Computed values

Crystal, Case, Method, Remark, Result
krypton–ruthenium neutral-atom pair in isolation, "b = 0 trajectory on the lowest electronic state found, as a function of relative translational energy", scalar-relativistic Hartree-Fock, not checked against measurements, distance of closest approach at 1 eV 2.508 Å; distance of closest approach at 3 eV 2.139 Å; distance of closest approach at 10 eV 1.771 Å; distance of closest approach at 30 eV 1.461 Å; distance of closest approach at 100 eV 1.154 Å; distance of closest approach at 300 eV 0.905 Å
neon–platinum neutral-atom pair in isolation, "b = 0 trajectory on the lowest electronic state found, as a function of relative translational energy", scalar-relativistic Hartree-Fock, not checked against measurements, distance of closest approach at 300 eV 0.741 Å; distance of closest approach at 1000 eV 0.524 Å; distance of closest approach at 3000 eV 0.3585 Å
an isolated pair of neutral Mn and Zr atoms, "lowest electronic state found, head-on collision, by centre-of-mass energy", scalar-relativistic PBE0, not checked against measurements, distance of closest approach at 1000 eV 0.586 Å; distance of closest approach at 3000 eV 0.4057 Å
nickel–mercury neutral-atom pair in isolation, "b = 0 trajectory on the lowest electronic state found, as a function of relative translational energy", scalar-relativistic ωB97M-V, not checked against measurements, distance of closest approach at 1 eV 2.076 Å; distance of closest approach at 3 eV 1.905 Å; distance of closest approach at 10 eV 1.658 Å; distance of closest approach at 30 eV 1.409 Å; distance of closest approach at 100 eV 1.133 Å; distance of closest approach at 300 eV 0.889 Å
copper–gallium neutral-atom pair in isolation, "b = 0 trajectory on the lowest electronic state found, as a function of relative translational energy", scalar-relativistic MP2, not checked against measurements, distance of closest approach at 1 eV 1.711 Å; distance of closest approach at 3 eV 1.619 Å; distance of closest approach at 10 eV 1.444 Å; distance of closest approach at 30 eV 1.233 Å
palladium–lanthanum neutral-atom pair in isolation, "b = 0 trajectory on the lowest electronic state found, as a function of relative translational energy", scalar-relativistic MP2, not checked against measurements, distance of closest approach at 1000 eV 0.723 Å
helium–rhodium neutral-atom pair in isolation, "b = 0 trajectory on the lowest electronic state found, as a function of relative translational energy", scalar-relativistic LDA, not checked against measurements, distance of closest approach at 1000 eV 0.2697 Å; distance of closest approach at 3000 eV 0.1519 Å
helium–fluorine neutral-atom pair in isolation, "b = 0 trajectory on the lowest electronic state found, as a function of relative translational energy", scalar-relativistic r²SCAN, not checked against measurements, distance of closest approach at 1000 eV 0.1308 Å; distance of closest approach at 3000 eV 0.0605 Å
potassium–germanium neutral-atom pair in isolation, "b = 0 trajectory on the lowest electronic state found, as a function of relative translational energy", scalar-relativistic Hartree-Fock, not checked against measurements, distance of closest approach at 1 eV 2.299 Å; distance of closest approach at 3 eV 2.084 Å; distance of closest approach at 10 eV 1.680 Å; distance of closest approach at 30 eV 1.344 Å; distance of closest approach at 100 eV 1.024 Å; distance of closest approach at 300 eV 0.748 Å
magnesium–bromine neutral-atom pair in isolation, "b = 0 trajectory on the lowest electronic state found, as a function of relative translational energy", scalar-relativistic r²SCAN, not checked against measurements, distance of closest approach at 1 eV 1.752 Å; distance of closest approach at 3 eV 1.670 Å; distance of closest approach at 10 eV 1.493 Å; distance of closest approach at 30 eV 1.246 Å; distance of closest approach at 100 eV 0.931 Å; distance of closest approach at 1000 eV 0.4748 Å
carbon–indium neutral-atom pair in isolation, "b = 0 trajectory on the lowest electronic state found, as a function of relative translational energy", scalar-relativistic ωB97M-V, not checked against measurements, distance of closest approach at 1000 eV 0.4216 Å; distance of closest approach at 3000 eV 0.2694 Å
argon–osmium neutral-atom pair in isolation, "b = 0 trajectory on the lowest electronic state found, as a function of relative translational energy", scalar-relativistic CCSD(T), not checked against measurements, distance of closest approach at 300 eV 0.840 Å; distance of closest approach at 1000 eV 0.605 Å
strontium–barium neutral-atom pair in isolation, "b = 0 trajectory on the lowest electronic state found, as a function of relative translational energy", scalar-relativistic CCSD(T), not checked against measurements, distance of closest approach at 3000 eV 0.4999 Å
nitrogen–iron neutral-atom pair in isolation, "b = 0 trajectory on the lowest electronic state found, as a function of relative translational energy", scalar-relativistic LDA, not checked against measurements, distance of closest approach at 1000 eV 0.3553 Å; distance of closest approach at 3000 eV 0.2209 Å
fluorine–yttrium neutral-atom pair in isolation, "b = 0 trajectory on the lowest electronic state found, as a function of relative translational energy", scalar-relativistic r²SCAN, not checked against measurements, distance of closest approach at 1000 eV 0.4467 Å; distance of closest approach at 3000 eV 0.2917 Å
boron–palladium neutral-atom pair in isolation, "b = 0 trajectory on the lowest electronic state found, as a function of relative translational energy", scalar-relativistic CCSD(T), "not checked against measurements; less sure, as one determinant describes the pair poorly", distance of closest approach at 100 eV 0.787 Å
xenon–gold neutral-atom pair in isolation, "b = 0 trajectory on the lowest electronic state found, as a function of relative translational energy", scalar-relativistic Hartree-Fock, not checked against measurements, distance of closest approach at 1000 eV 0.781 Å; distance of closest approach at 3000 eV 0.573 Å
hafnium–platinum neutral-atom pair in isolation, "b = 0 trajectory on the lowest electronic state found, as a function of relative translational energy", scalar-relativistic MP2, "not checked against measurements; lacks spin-orbit coupling, which matters here; far from CCSD(T), as second order isn't enough", distance of closest approach at 1 eV 1.710 Å; distance of closest approach at 3 eV 1.673 Å; distance of closest approach at 10 eV 1.577 Å
an isolated pair of neutral Kr and Pt atoms, "lowest electronic state found, head-on collision, by centre-of-mass energy", scalar-relativistic LDA, "not checked against measurements; lacks spin-orbit coupling, which matters here", distance of closest approach at 1 eV 1.914 Å; distance of closest approach at 3 eV 1.813 Å; distance of closest approach at 10 eV 1.635 Å; distance of closest approach at 30 eV 1.427 Å; distance of closest approach at 100 eV 1.172 Å
an isolated pair of neutral O and K atoms, "lowest electronic state found, head-on collision, by centre-of-mass energy", scalar-relativistic r²SCAN, not checked against measurements, distance of closest approach at 1000 eV 0.3496 Å; distance of closest approach at 3000 eV 0.2139 Å
boron–argon neutral-atom pair in isolation, "b = 0 trajectory on the lowest electronic state found, as a function of relative translational energy", scalar-relativistic ωB97M-V, not checked against measurements, distance of closest approach at 1000 eV 0.2954 Å; distance of closest approach at 3000 eV 0.167 Å
magnesium–platinum neutral-atom pair in isolation, "b = 0 trajectory on the lowest electronic state found, as a function of relative translational energy", scalar-relativistic ωB97M-V, not checked against measurements, distance of closest approach at 300 eV 0.783 Å; distance of closest approach at 1000 eV 0.553 Å; distance of closest approach at 3000 eV 0.3825 Å
fluorine–copper neutral-atom pair in isolation, "b = 0 trajectory on the lowest electronic state found, as a function of relative translational energy", scalar-relativistic CCSD(T), not checked against measurements, distance of closest approach at 1 eV 1.309 Å; distance of closest approach at 3 eV 1.261 Å; distance of closest approach at 10 eV 1.154 Å; distance of closest approach at 30 eV 1.000 Å; distance of closest approach at 100 eV 0.783 Å; distance of closest approach at 300 eV 0.579 Å
ruthenium–silver neutral-atom pair in isolation, "b = 0 trajectory on the lowest electronic state found, as a function of relative translational energy", scalar-relativistic CCSD(T), "not checked against measurements; less sure, as one determinant describes the pair poorly", distance of closest approach at 3000 eV 0.4984 Å